{"formula": "bare Ru(0001)", "case": "surface Ru atom (bonded to 9 Ru, and to I of the adsorbate; level with the adsorbate-free surface's top heavy atom; one of 5 alike) beside reacted SiH2I2 (split into Si (on Ru), 2 × H (on Ru) and 2 × I (on Ru)), coverage 0.99 per nm²", "xc": "r²SCAN+rVV10", "remark": "other products may be lower", "shortest Ru-Ru bond distance [Å]": 2.57, "largest bond length d(Ru–Ru) [Å]": 2.73, "substrate–adsorbate bond distance d(Ru–I) [Å]": 2.72}